formula  symmetry  case  functional  remark  magnetic moment [Bohr magnetons per atom]
rock-salt NdTe  -  -  GGA-PBE  -  1.87
PbCrO₃  Pm-3m  -  optB88-vdW  not the ground state  0.40
Hf₃VS₈  P-3m1  (0001) plane strained biaxially by +2%  MS2  -  0.08
LaYCo4P4  C2/m  spins alternating (110) planes  WC  -  0.00
Ag₂VSiO₅  P4/nmm  -  PBE+U  -  0.11
KLiFeO₂  Cccm  -  r2SCAN meta-GGA  -  0.00
Cr₅BSi₃  P6₃/mcm  -  GGA-PBE  -  0.37
SnVS3Se  P3m1  at 6 GPa  vdW-DF-cx  -  0.07